First-principles data

Within r²SCAN+rVV10, a free-standing (010) film of 6 cation layers cut from polar orthorhombic (Pca21) Hf0.5Zr0.5O2 (polar axis c, Hf and Zr in alternate planes, with 1 H2O taken up on each face per 27 Å² cell) (remark: not checked against measurements) is found to have a mean d(M–O_2c) at the surface of 1.98 Å, an average Bader charge on surface O atoms bonded to 2 cations of -1.23 e, a mean d(M–O_4c) at the surface of 2.20 Å, an average Bader charge on surface O atoms bonded to 4 cations of -1.36 e, an average bond length d_avg between surface OH and its 1 coordinating cation of 2.04 Å and an avg. OH Bader charge (at the surface, bound to 1 cation) of -0.67 e.